Simulation summary

Formula  Space group  Theory  Specific heat cv at 298 K [J/g·K]
K3Ho(PO4)2  P21/m  r2SCAN  0.534
CaGeSiO5  C2/c  r2SCAN  0.613
Ba2La2Se5  Cmce  r²SCAN+rVV10  0.231
CdPtF6  R-3  r2SCAN  0.392
HP3-silicon disulfide  -  r2SCAN  0.658
K2TeCl6  P21/c  r²SCAN+rVV10  0.514
Cu3Nb2O8  P-1  r2SCAN  0.490
Cu2InGaS4  I-42m  r2SCAN  0.411
SrCo3(CO3)4  R3  r²SCAN+U  0.623
magnesium fluoride  I41/amd  r2SCAN  0.965
C4H13NO6P2Zn  P-1  r²SCAN+rVV10  0.928
Na3BiO4  P2/c  r2SCAN  0.488